the gas-phase ligand exchange Pt(CH3)2(CO)2 + AlH3 → PtH(CH3)(CO)2 + AlH2(CH3) by transition-state theory with Eckart tunneling on r2SCAN-D4//ωB97X-D3(BJ) (remark: not checked against measurements; a lower saddle may exist; overstated, as the saddle lies below the reactants) -> log10 of the bimolecular rate constant in cm³/(molecule·s) at 100 °C (high-pressure limit) -9.8, log10 of the bimolecular rate constant in cm³/(molecule·s) at 200 °C (high-pressure limit) -10.6, log10 of the bimolecular rate constant in cm³/(molecule·s) at 300 °C (high-pressure limit) -11.1, log10 of the bimolecular rate constant in cm³/(molecule·s) at 400 °C (high-pressure limit) -11.4
protolytic elimination of HBr from Ta(OH)Br₄ + H₂O to form Ta(OH)₂Br₃ in the gas phase by PW6B95-D3(BJ)//ωB97X-D3(BJ) (remark: the same calculation in ωB97M-V missed its lab check on activation energies) -> activation enthalpy ΔH‡ at 298 K for the singlet pathway from isolated reactants 4.2 kJ/mol
the reaction RuCp2* → Ru(cyclo[CCHCHCHCH])(Cp)* + H* on Ru(0001) precovered with 7.5 CO per nm², 1.59 nm² cell by RPBE//rev-vdW-DF2 (remark: the reactant is unbound in this method, so this means little) -> barrier height from the adsorbed reactant to the transition state 0.55 eV
HF/hexagonal La₂O₃(0001) at 5.8 HF nm⁻², from the clean surface, surface area of 1.20 nm² per cell by r2SCAN+rVV10 (remark: a rebuilt layer, which a real surface needn't reach) -> mean net atomic charge (Bader) before modification, surface O that gains 1 added H neighbours -1.38 e, average Bader charge on surface O atoms with 1 added H, after surface modification -1.32 e, mean interatomic distance, prior to modification, along the O–La back bonds that stay intact, for surface O binding 1 added H 2.347 angstrom, mean d(O–La) of intact back bonds, post-modification, surface O with 1 added H 2.637 angstrom
c-indium oxide, magnesium on the indium site paired with magnesium on the indium site, charge -1, spin 1/2, on the In site with 6 O at a mean 2.18 Å and the In site with 6 O at a mean 2.19 Å, about C1 symmetry, nucleus: In with 5 O at 2.11 to 2.20 Å, 2.56 Å from the atom with the most spin by r2SCAN on HSE06 geometries (remark: this charge is never the stable one; the isotropic part lacks core polarization) -> ¹¹⁵In isotropic hyperfine constant -221 MHz, b(¹¹⁵In) (A∥ = a + 2b) 0.98 MHz
the gas-phase protolysis Zr(NH2)3Cl + NH3 → Zr(NH2)4 + HCl by ωB97X-D3(BJ) -> length of the first reactant's zirconium–chlorine bond undergoing reaction 2.39 angstrom, Mayer bond index for the Zr-Cl bond that reacts in the first reactant 0.95, Zr Hirshfeld charge (first reactant) 0.74 e, d(H–N) of the reacting bond in the second reactant 1.01 angstrom, Mayer's bond order for the reacting hydrogen-nitrogen bond in the second-listed reactant 1.00
cubic tantalum carbide, rhodium on the tantalum site by RPBE (remark: not checked against measurements) -> V_rel -0.6 Å3, slope of the defect formation energy versus biaxial strain in the (001) plane (tensile positive) 19 meV/%, formation energy change per unit tensile strain under [100] uniaxial stress 8 meV/%
MgO [Fm-3m], Co on Mg's site, net spin 3 μB at charge 0 and 2 μB at charge -1 by r2SCAN meta-GGA (remark: such values missed their lab check) -> PL FWHM (0 K, hole capture, initial charge -1) 0.71 eV
α-quartz SiO2 [P3221], Mg on Si's site next to interstitial K, charge 0, spin 1/2, about C1 symmetry, nucleus: K with 9 O at 2.43 to 3.07 Å and 1 Mg at 2.78 Å, part of the defect, 4.28 Å from the atom with the most spin by PBEsol on HSE06 geometries (remark: HSE06, which gave the structure, may spread the hole too far; the isotropic part lacks core polarization) -> isotropic hyperfine constant a_iso of potassium-39 2.21 MHz, b for ³⁹K (A∥ = a + 2b) 0.94 MHz
amorphous oxide of Ga and Zn in the atomic ratio 1:2, O atom (neighbours Zn at 1.88 Å (which has 2 O), Zn at 1.99 Å (4 O), Zn at 2.10 Å (5 O), Zn at 2.13 Å (4 O); 2.88 Å from the defect) at an O vacancy holding one H (charge 0; as H on metal; the missing O was bonded to 2 Ga and 1 Zn; nearest metals Zn at 1.6 Å, Ga at 1.9 Å, Ga at 2.1 Å, Zn at 3.1 Å and Zn at 3.5 Å) by LAK on r2SCAN geometries (remark: not checked against measurements; a learned potential made the glass; this form is never the stable one in HSE06) -> ¹⁷O isotropic hfcc -27.3 MHz, oxygen-17 principal hyperfine parameter A of smallest magnitude -16.7 MHz, ¹⁷O HFC tensor principal value of intermediate magnitude -16.8 MHz, oxygen-17 principal hyperfine parameter A of largest magnitude -48.2 MHz
amorphous SiO₂/amorphous InGaZnO₄ heterostructure, O atom (bonded to 2 Si at 1.63 to 1.66 Å with an angle of 131°; 1.5 Å from the defect's centre; 5.4 Å into the amorphous SiO2 from the interface) at interstitial H (charge +1; 4.1 Å into the amorphous SiO2 from the interface) in a stack by HSE06 ΔSCF (remark: atoms' shifts narrowly missed their lab check; one small model of the interface) -> O 1s core-level shift relative to the same atom in the defect-free structure 1.62 eV
a shorted capacitor of polar (Pca21) Hf0.5Zr0.5O2 (001) between W(110) electrodes, 8 cation planes thick, ordered alloy, bcc W strained to fit the film, abrupt single-domain model, polarization counted from cubic fluorite, with 1/2 H added for each outermost cation at its top interface, at the top electrode by PBEsol with a finer k-mesh on r2SCAN+rVV10 geometries (remark: the same calculation in r2SCAN+rVV10 missed its lab check; includes any change in the interface's bonding) -> ferroelectric modulation of the electron barrier height (polarisation away from minus towards the electrode) -0.09 eV
Ge(100)-(2×1), with one H on each dimer atom, etch step (*Ge)2GeBr2 → the surface without it + GeBr2(g) (GeBr2 leaving; once the site has reacted with 1 HBr), 1.28 nm² cell by r2SCAN+rVV10 -> change in perpendicular dipole moment per cell from the starting surface to the end of the step (positive towards the vacuum, any evolved gas removed) 0.16 e Å
m-ZrO₂(010) with TiN(001) top and bottom electrodes and 5.5 additional O atoms per nm², N atom (bonded to 5 Ti at 2.06 to 2.10 Å; 2.2 Å from the defect's centre; 4.3 Å into the electrode from the electrode's outer plane) at a Ti vacancy (4.3 Å into the electrode from the electrode's outer plane) in a stack by r2SCAN ΔSCF (remark: atoms' shifts narrowly missed their lab check; one small model of the interface) -> N 1s CEBE (zero at EF, scale calibrated to one measured line) 396.52 eV, N 1s core-level shift relative to the mean binding energy inside the defect-free electrode -0.66 eV
an O vacancy with 2 N in place of 2 O beside it near the interface of amorphous Al2O3 on amorphous SiO2, 1.2 Å into the amorphous Al2O3 from interface 1 by HSE06 hybrid DFT (remark: one site in one model; this method missed its lab check) -> Fermi-contact term A_iso for Al-27, atom of highest spin density, q = -3 371.8 MHz
zinc blende boron nitride, sulfur on the nitrogen site paired with interstitial hydrogen, charge +1, spin 1/2, about Cs symmetry, nucleus: S with 4 B at 1.72 to 1.80 Å, part of the defect, 1.72 Å from the atom with the most spin by PBEsol on HSE06 geometries (remark: this charge is never the stable one) -> ³³S nuclear quadrupole coupling constant -3.29 MHz, atomic spin population (Voronoi partitioning) 0.042 electrons
diamond cubic silicon [Fd-3m, No. 227], aluminum on a lattice site paired with gold on a lattice site, charge 0, spin 1, about C3v symmetry, nucleus: Si with 3 Si at 2.34 to 2.36 Å and 1 Au at 2.42 Å, 2.42 Å from the atom with the most spin, mean of 3 alike by PBEsol on HSE06 geometries (remark: the ground state is unsure) -> atomic spin population (Voronoi partitioning) 0.188 electrons
diamond(100)-(2×1), with one H on each dimer atom, after replacing 11.9 H per nm² by Cl, reaction H(surface) + 1/2 Cl2(g) → Cl(surface) + 1/2 H2(g), surface area of 1.01 nm² per cell by RPBE//r2SCAN+rVV10 (remark: r2SCAN+rVV10 missed its lab check on metals) -> avg. reaction energy, zero to current coverage 1.06 eV
pre-reaction complex of the gas-phase ligand exchange MoF₅ + SiH₃N(CH₃)₂ → Mo(N(CH₃)₂)F₄ + SiH₃F, multiplicity: doublet by r2SCAN-D4//ωB97X-D3(BJ) (remark: not checked against measurements) -> enthalpy at 298 K with respect to the infinitely separated reactants -123.3 kJ/mol
OH-terminated amorphous InGaZnO₄ (6.9 OH nm⁻²), surface Ga atom (bonded to 4 O; 4.7 Å below the adsorbate-free surface's top heavy atom) beside the adsorbed product of the step O-H* + O-AlMeCl* → (O)2AlCl* + CH4 (earlier: AlMe2Cl monomer binds at O-H and loses Me as CH4), θ = 0.86 nm⁻² by r2SCAN on r2SCAN+rVV10 geometries (remark: one small patch, and a learned potential made the glass; the surface is metastable, as it has a lower form; the product may have lower forms) -> net Bader charge of the gallium atom in the ground state 1.90 e, Bader charge on core-ionised Ga, counting the hole's positive charge 2.28 e
GaP(110) (clean surface), reaction GaCl3(g) → GaCl2* + Cl* (dissociative adsorption; GaCl2 goes to the P atom and Cl to the Ga atom) at two bonded surface atoms (bare Ga and bare P), in-plane supercell area of 1.25 nm² by r2SCAN+rVV10 (remark: this method missed its lab check on barriers) -> ΔE‡ relative to the adsorbed reactants 0.83 eV, energy of the activated complex with the isolated reactants taken as zero -1.67 eV, Ea (reverse) 0.19 eV, largest energy rise from any state to any later state along the reaction coordinate 0.83 eV
NiSi (nickel monosilicide) [Pnma, No. 62], molybdenum atoms randomly occupying nickel lattice sites, c = 3.1/100 per lattice site, or 6% relative to Ni sites only by r2SCAN on PBEsol geometries (remark: a cell changed shape, which a film might not allow) -> approximate percentage of the projected density of states at EF on Ni atoms 72 %, approximate percentage of the projected density of states at EF on Si atoms 17 %, approximate percentage of the projected density of states at EF on Mo atoms 11 %
the product complex of the gas-phase protolysis WOCl3F + HCl → WOCl4 + HF, singlet by r2SCAN-D4//ωB97X-D3(BJ) (remark: not checked against measurements) -> enthalpy at 298 K with respect to the infinitely separated reactants -2.2 kJ/mol
non-crystalline In–Ga–Zn oxide with [In]:[Ga]:[Zn] = 3:1:1, O atom (of a hydroxyl; neighbours Ga at 1.92 Å (which has 6 O), Zn at 2.03 Å (5 O), In at 2.59 Å (6 O); H at 0.984 Å; 0.98 Å from the defect) at interstitial H (charge +1; as a hydroxyl; nearest metals Ga at 2.4 Å, Zn at 2.4 Å, Zn at 2.7 Å, In at 3.0 Å and In at 3.2 Å) by r2SCAN meta-GGA (remark: such values missed their lab check; a learned potential made the glass; the sign means little, as η is near 1) -> ¹⁷O QCC (C_Q) 6.20 MHz, asymmetry parameter of the nuclear quadrupole interaction 0.91
few-layer WSe₂ (N = 6) with AbA BcB AbA CaC BcB CaC stacking, stacking notation starts at the bottom, capitals mark anions by rev-vdW-DF2 with spin-orbit coupling (remark: not checked against measurements) -> share of the CBM partial charge density in layer 5 from the bottom 40 %, share of the CBM partial charge density in layer 6 from the bottom 14 %
SiC (silicon carbide) [P6₃mc, No. 186], Al_i at the 90° C-core Shockley partial in the basal plane, 4H polytype, Burgers vector 1/3⟨1-100⟩, line along ⟨11-20⟩, glide plane (0001), core structure: glide set, with the double-period reconstruction, one defect per 12.3 Å of line by r2SCAN meta-GGA -> nearest-neighbor distance of Al in bulk, q = +3 1.89 angstrom, Löwdin atomic charge on Al in the bulk (q = +3) 0.89 e
monoclinic zirconia [P2₁/c, No. 14], palladium on the zirconium site, charge -1, spin 1/2, about C1 symmetry, nucleus: O with 1 Pd at 2.14 Å and 3 Zr at 2.16 to 2.27 Å, 2.14 Å from the atom with the most spin by HSE06 hybrid DFT -> p-orbital spin population in the atom's PAW sphere 0.011 electrons
gas-phase dissociative ionization e⁻ + ScCl2(NHtBu) → ScCl(NHtBu) + Cl⁺ + 2 e⁻ by r2SCAN-D4//ωB97X-D3(BJ) (remark: not checked against measurements) -> Eth (thermochemical, 0 K) 18.39 eV
GaAlSb2 [P-4m2], O on Sb's site, an ordered alloy, in the growth that favours it most, with chemical potentials relative to the elements of -5.57 eV for O and -0.41 eV for Sb by r2SCAN+rVV10 with HSE06 band edges (remark: not checked against measurements) -> E_form at the VBM (q = +1) 2.84 eV, E_form at the VBM (q = 0) 3.51 eV, E_form at the VBM (q = -1) 3.97 eV, E_form at the VBM (q = -2) 5.12 eV, defect formation energy at mid-gap 3.39 eV
HfZrO₄ (HZO) [Pc, No. 7], silicon on the hafnium site paired with tungsten on the hafnium site, polar orthorhombic phase, Hf and Zr in alternate (001) planes, charge +1, spin 1/2, about C1 symmetry, nucleus: O with 1 W at 2.08 Å and 2 Zr at 2.11 to 2.17 Å, 2.08 Å from the atom with the most spin by r2SCAN on HSE06 geometries (remark: in a test radical the isotropic part was over 25% off the all-electron value) -> ¹⁷O Fermi contact term -5.19 MHz, anisotropic ¹⁷O hyperfine coupling constant b (A∥ = a + 2b) -5.46 MHz
solid W(C9H14N2)(CO)5 (C9H14N2 has SMILES C=CCN1[C-]=[N+](CC=C)CC1), molecular crystal, space group P21/c, 4 formula units per primitive cell by rev-vdW-DF2 -> W-C bond length (avg.) 2.075 angstrom, shortest non-bonded O...H distance between molecules 2.47 angstrom, shortest non-bonded C...H distance between molecules 2.81 angstrom, shortest non-bonded O...C distance between molecules 3.11 angstrom
reaction SiH3N(CH3)2* → N(CH3)2* + SiH3* on Ru/Si-terminated CsCl-type RuSi(110) precovered with 4.1 N(CH3)2 per nm², in-plane cell area 0.97 nm² by rev-vdW-DF2 (remark: the saddle has no imaginary mode on a rigid slab; the surface itself rearranges; the layer rearranges into a higher form than its reference, and a lower one may exist; further bonds break past the saddle) -> N-Si bond length in the transition state (breaking bond) 3.02 angstrom, transition-state net Bader charge of the adsorbate -0.45 e, ZPE(TS) − ZPE(reactant state) -0.01 eV